1. tetragonal MnIr (101)/tetragonal iron(II) fluoride (101): r²SCAN+rVV10 shortest interatomic distance across the interface 2.09 Å, interface dipole potential 0.47 eV
2. body-centered tetragonal indium (001)/hafnium oxide (010) [Pbca]: r²SCAN+rVV10 shortest interatomic distance across the interface 2.25 Å, interface dipole potential -0.16 eV
3. I4/m Nb5Te4(110) on R-3c LaAlO3(10-14): r²SCAN+rVV10 shortest interatomic distance across the interface 2.24 Å, interface dipole potential 0.34 eV
4. C2/m Ta2Te3(20-1) on R-3m Sb2Te2Se(0001): r²SCAN+rVV10 shortest interatomic distance across the interface 3.51 Å, interface dipole potential 0.15 eV